RPBE ΔSCF on r2SCAN+rVV10 geometries run on uncovered (111) face of copper, surface Cu atom (bonded to 9 Cu, and to C of the adsorbate; 0.1 Å above the adsorbate-free surface's top heavy atom; one of 3 alike) beside intact adsorbed benzaldehyde, surface concentration Γ = 1.14 nm⁻² (remark: its lab check passed, but had no case like this) finished: core-level Cu 2p3/2 binding energy (from the Fermi level, calibrated to one measured line) = 932.88 eV, core-level Cu 2p3/2 binding-energy shift (relative to the substrate's own line) = 0.07 eV